DFT results

| Crystal | Symmetry | Case | Functional | Remark | Result |
|---|---|---|---|---|---|
| β-Si3N4(10-10) with 4.5 NH2 and 4.5 NH per nm² | - | etch step (*N)3Si(NH2) + HCl(g) → (*N)3SiCl + NH3(g) (HCl replacing NH2), 1.32 nm² cell | RPBE//r²SCAN+rVV10 | r2SCAN+rVV10 missed its lab check on barriers; a higher saddle may lie on the way; a lower path may exist; a proton is already shared or passed in the adsorbed state; the saddle covers only a later part of the step | activation energy from the adsorbed state 1.41 eV |
| a bilayer of HfSSe (S-Hf-Se from the bottom) on HfSSe (Se-Hf-S from the bottom) midway between AcB CaB and AcB AbC stacking | - | sites lettered from the bottom, anions in capitals | rev-vdW-DF2 | not checked against measurements; sensitive to the choice of valence shells | energy relative to AcB CaB stacking 11.98 meV per unit cell; d_int (distance between the layers' facing atomic planes) 3.107 Å |
| Sc at the coincidence interface of Cu(111) with bcc Ta(110) | - | one solute atom per 0.78 nm², matched at 14:10 surface cells, rotated by 10.2°, Ta strained by 3.1% and -2.7% | DFT-PBEsol | not checked against measurements; an idealized interface, with no sites tried inside the Ta | lowest segregation energy, referenced to a substitutional site in bulk Cu (negative values favour segregation) -0.29 eV |
| amorphous indium gallium zinc oxide with an atomic ratio of In:Ga:Zn = 1:4:1 | - | O atom (neighbours Ga at 1.85 Å (which has 4 O), Ga at 1.98 Å (5 O), In at 2.20 Å (6 O), Zn at 2.24 Å (5 O)), defect-free, quenched sample 3 | DFT-r2SCAN | not checked against measurements; a learned potential made the glass | initial-state O 1s core-level shift (CLS) from the mean O binding energy in the defect-free film 0.56 eV |
| alpha-Al2O3 | R-3c | Ga on Al's site next to La on Al's site, charge +2, spin 1, about C1 symmetry, nucleus: Ga with 5 O at 1.82 to 2.13 Å, part of the defect, 2.37 Å from the atom with the most spin | DFT-HSE06 | the isotropic part lacks core polarization | ⁶⁹Ga A-tensor eigenvalue of least magnitude -24.5 MHz; middle principal value of A(⁶⁹Ga) by magnitude -25.6 MHz; largest-magnitude principal value of the ⁶⁹Ga hyperfine tensor -27.9 MHz |
| atomic O on tetragonal-phase WSi2(112), Si termination, precovered by 9.6 O per nm² | - | 1.24 nm² cell | rev-vdW-DF2 | this method missed its lab check on clean surfaces; the surface itself rearranges; the layer rearranges into a lower form than its reference; the layer has a lower arrangement that the search missed; the search may have missed a lower arrangement of the layer; may include a further rebuilding of the surface | formation energy ΔE_f with respect to gaseous H2O and H2 -1.51 eV |
| interstitial O near the interface of amorphous HfO2 on amorphous In3GaZn2O8 | - | 5.1 Å into the amorphous HfO2 from interface 1, bonded to 2 Hf + 1 O at charge 0, bonded to 3 Hf at charge -2 | DFT-HSE06 | one site in one model; includes a wider rearrangement of the stack; this method missed its lab check | defect effective U parameter centered on charge state -1 -0.42 eV |
| vacuum-separated HfO2 (100) slab containing 6 cation planes and constructed from the antipolar orthorhombic structure (space group Pbca) | - | indexed on a 10.0 × 5.2 × 5.0 Å cell, with 2 NH3 taken up on each face per 26 Å² cell | LDA on r²SCAN+rVV10 geometries | not checked against measurements | surface formation energy (mean of both faces, relative to the crystal and free NH3 at 0 K) 0.07 J/m²; formation energy relative to monoclinic P21/c bulk and gas-phase NH3 at 0 K 47.3 meV per cation |